Formula  Symmetry  Case  Method  Result
BaSrNi2O6  P-6m2, hexagonal  gap: own  Meep, on r2SCAN  best focus (BF) difference between two pitches on the photomask 6.5 nm; image contrast of the mask's dense lines 99.6 %
NaTl5Pb5  Cm, monoclinic  -  the bands' velocities (r2SCAN, with PBEsol's spin-orbit correction)  Drude plasma energy at the r2SCAN level, with any correction for the spin-orbit interaction 3.68 eV
Bi3Te4  R-3m, rhombohedral  -  the Boltzmann equation for a metal (on r2SCAN's electron-phonon coupling, with PBEsol's spin-orbit correction)  electronic mean free path ℓ at room temperature from r²SCAN, with any spin–orbit coupling correction included 1.7 nm; resistivity due to phonon scattering at room temperature, calculated with the r2SCAN functional and any correction for spin-orbit interaction 198.99 μΩ·cm; r2SCAN resistivity of a square wire of width 8 nm at room temperature, including any spin-orbit correction 183.6 μΩ·cm; electron transport relaxation time τtr at room temperature (Drude model, r2SCAN, incl. any SOC correction) 3.2 fs; resistivity anisotropy ρ_max/ρ_min 2.03; phonon contribution to the resistivity at room temperature along the best-conducting axis 165.26 μΩ·cm
GaAlSb2  P-4m2  (112) surface  r2SCAN  surface energy γ 0.6 J/m2
LaHg6  P4/mmm  -  r2SCAN  calculated VBM–CBM gap 0.0 eV
half-Heusler TiPdSn  -  -  r2SCAN  volume 20 Å^3/atom
CsCrN2  Fd-3m, cubic  -  r2SCAN  root mean square Fermi velocity 4.98 10⁵ m/s; unscreened plasma frequency along a 3.02 eV; intraband plasma frequency for b-axis polarisation 3.02 eV; c-axis plasma energy ħω_p 3.02 eV
FePd4  I4/m  -  r2SCAN  max. atomic moment 3.56 μB; magnetic polarization J 0.74 T; absolute DOS spin polarization at EF 75 %; min(E_non-FM) − EFM 15 meV per magnetic atom